Computed values

compound & symmetry & theory & mean Bader basin volume V$_{Bader}$ of Li [Å3] & mean Bader basin volume V$_{Bader}$ of Sr [Å3] & mean Bader basin volume V$_{Bader}$ of Ta [Å3] & mean Bader basin volume V$_{Bader}$ of O [Å3] \\
\hline
Li$_6$Sr$_3$Ta$_2$O$_{11}$ & #51 & r2SCAN meta-GGA & 3.0 & 15.8 & 9.7 & 15.5 \\